DFT results

At the r2SCAN level, Lu substituting for Ru in RuO2 (Pa-3) (1 in 8) shows a lattice constant a of 4.905 Å, an average nearest-neighbor distance at the 6-coordinate dopant site of 2.180 Å and a ΔV/V (per-atom volumes) of 4.165 %.